Computed values

According to SCAN+rVV10, Nb replacing Ti in tetragonal Cs₂Ag₂TiS₄ in #132 (1 in 4) has a net spin moment of the cell of 1.001 μB and a largest spin moment on one atom of 0.646 μB.